At the r2SCAN level, Th2CN (I41/amd) shows a formation energy of -1.10 eV/atom. According to HSE06, LiBiO$_2$ (P4/nmm, tetragonal) has a computed band gap of 1.67 eV. At the r2SCAN level, dihafnium selenide (Hf$_2$Se) (P6$_3$/mmc, hexagonal) shows a volume of 20.9 Å³/atom. At the r2SCAN+rVV10 level, Cs2CaF4 (I4/mmm) shows a density of 4.33 g/cm³, an energy above competing phases of -1 meV/atom and a cohesive energy of 4.59 eV/atom. At the r2SCAN level, cubic perovskite cesium strontium trifluoride shows a formation energy of -3.67 eV/atom. At the r2SCAN level, NaGe2N3 (Cmc21) shows a formation energy of -0.21 eV/atom. At the r2SCAN+rVV10 level, the (101̄2) facet of CdPbI₃ (P3̄1m, no. 162) shows a surface energy of 0.04 J/m2. According to r2SCAN, the (0001) facet of LiThCu$_2$P$_2$ (P-3m1, trigonal) (a different cut) has a surface energy of 0.55 J/m2. At the r2SCAN level, CoAl$_3$O$_6$ (R3, rhombohedral) shows a formation energy of -2.79 eV/atom. According to the study of a defect (r2SCAN, against HSE06's band edges), interstitial H in Cu3PS4 (Pmn21) has a defect's formation energy in mid-gap, under the growth that favours it of 1.88 eV. According to r2SCAN+rVV10, SnSiS$_3$ (P2$_1$/c, monoclinic) has a formation energy of -0.63 eV/atom. At the the study of a defect (r2SCAN+rVV10, against HSE06's band edges) level, interstitial H in Rb3SbTe4 (R3c) shows a defect's formation energy in mid-gap, under the growth that favours it of 1.24 eV. At the PBE level, BaYPb (I4/mmm) shows a density of 6.22 g/cm³, an energy above competing phases of 36 meV/atom, a cohesive energy of 3.51 eV/atom and a states at Fermi level of 0.36 per eV per atom. At the r2SCAN level, a gate stack of MoC, 1.8 nm of HfO$_2$ and 0.7 nm of interfacial SiO$_2$ with 1 aluminum atom(s) incorporated in the cap plane and 2 nitrogen atom(s) in the oxygen plane shows a threshold voltage of -0.0303 V, a channel charge of 11.6 10¹²/cm² and an effective work function of 4.17 eV. According to r2SCAN, NiThN$_2$ (Cmcm, orthorhombic) (remark: the magnetic order is undecided) has a largest atomic moment of 0.09 μB, a magnetisation of 0.03 T, a size of the spin polarisation at Fermi level of 65 % and a lead of parallel spins over the best other order of 3 meV per magnetic atom. At the HSE06+D3 level, MnBrCl (P3m1, trigonal) shows a computed band gap of 4.71 eV. At the r2SCAN+rVV10 level, RhBO$_3$ (R-3c, rhombohedral) shows a formation energy of -1.80 eV/atom. According to r2SCAN, Ag$_3$Hg$_3$Sn$_4$O$_{12}$ (P-62m, hexagonal) has a formation energy of -1.02 eV/atom. According to PBEsol, with faces that a learned potential relaxed and DFT didn't, La$_2$Ga$_3$ (Cmcm, orthorhombic) has a formation energy of a 5 nm particle, from slabs that a learned potential relaxed and DFT didn't of -0.460 eV per atom. At the r2SCAN level, CaHfF6 (Fm-3m) shows a formation energy of -4.14 eV/atom. At the r2SCAN+rVV10 level, SrCrO4 (P21/c) shows a formation energy of -2.59 eV/atom. In experiments on it, the formation enthalpy is -1435 kJ/mol, or -2.479 eV/atom (monoclinic). According to r2SCAN+rVV10, LuAgTe$_2$ (P-42$_1$m, tetragonal) has a volume of 28.2 Å³/atom. At the a learned potential, which relaxed it where DFT didn't level, CsCaPt$_5$Bi$_2$ (P4/mmm, tetragonal) shows a volume, as a learned potential alone relaxes it of 23.07 Å³ per atom, a formation energy, as a learned potential alone relaxes it of -0.396 eV per atom and an energy above rivals, as a learned potential alone relaxes it of 52 meV per atom. According to r2SCAN, CaPd$_6$Sn (P6$_3$/mmc, hexagonal) has a density of 10.08 g/cm³, an energy above competing phases of 20 meV/atom, a cohesive energy of 4.26 eV/atom and a states at Fermi level of 0.38 per eV per atom.